First-principles data

surface-hydroxylated (0001) α-Al₂O₃ (areal density of bridging OH = 15.3 nm⁻²), C atom (in a molecule with no bond to the surface; bonded to 2 C and 2 Co) of intact adsorbed dicobalt hexacarbonyl tert-butylacetylene, θ = 0.73 nm⁻²
functional: HSE06 ΔSCF on r²SCAN+rVV10 geometries
remark: its lab check passed, but had no case like this
EB(C 1s) (adsorbate-free surface E_vac = 0, calibrated to one experimental line): 289.40 eV

fluorinated monoclinic HfO₂(001) surface with 7.6 bridging F atoms per nm², C atom (bonded to 3 H and C) of intact adsorbed acetic acid, θ = 0.95 nm⁻²
functional: PBEsol ΔSCF on r²SCAN+rVV10 geometries
remark: its lab check passed, but had no case like this; one of several forms of this termination; the surface is metastable, as it has a lower form
EB(C 1s) (adsorbate-free surface E_vac = 0, calibrated to one experimental line): 291.46 eV

(2×1)-reconstructed Si(100) surface with each dimer atom capped by one H, C atom (in C5H5Mn; bonded to H, 2 C and Mn; one of 5 alike) of the adsorbed product of the step Si-H* + MnCp2 → Si-Mn(C5H5)* + CpH, θ = 0.85 nm⁻²
functional: r²SCAN ΔSCF on r²SCAN+rVV10 geometries
remark: its lab check passed, but had no case like this; the product may have lower forms
EB(C 1s) (adsorbate-free surface E_vac = 0, calibrated to one experimental line): 289.68 eV

partially F-terminated AlN(0001) (three F to every four top Al atoms), C atom (bonded to 3 H and Al, and to Al of the surface) of intact adsorbed AlMe2Cl, θ = 1.00 nm⁻²
functional: r²SCAN ΔSCF on r²SCAN+rVV10 geometries
remark: its lab check passed, but had no case like this; the slab has an unscreened polarization field; the slab's own field lowers the top's lines by roughly 0.55 eV against the substrate's; at best metastable, as a reacted form is lower; a bond of the surface opens
EB(C 1s) (adsorbate-free surface E_vac = 0, calibrated to one experimental line): 290.25 eV